Calculated properties

Task: estimate the r2SCAN meta-GGA result for a Ga atom (bonded to 5 O; to 6 O without the defect; 2.09 Å from the defect) at an O vacancy (charge 0; the missing O was bonded to 1 In and 2 Ga; nearest metals Ga at 1.5 Å, In at 2.1 Å, Ga at 2.1 Å, In at 3.0 Å and In at 3.5 Å) in amorphous In-Ga oxide (In:Ga = 2:1) (remark: not checked against measurements; a learned potential made the glass; with the core hole its sign may differ).
Answer: Ga 1s binding energy shift in the initial-state approximation, relative to the Ga mean in the pristine film 0.29 eV and Ga 1s binding energy shift without final-state effects, relative to the same atom in the absence of the defect 0.39 eV

Q: What does r2SCAN on HSE06 geometries give for Hf on Zr's site next to N on O's site in monoclinic ZrO2 [P21/c] (charge +2, spin 1/2, on the O site with 3 Zr at a mean 2.09 Å, about C1 symmetry, nucleus: O with 1 Hf at 2.06 Å and 2 Zr at 2.08 to 2.13 Å, 2.71 Å from the atom with the most spin)?
A: The electric quadrupole interaction constant eQV_zz/h of O-17 is -0.84 MHz and the Voronoi atomic spin population ρ is 0.029 electrons.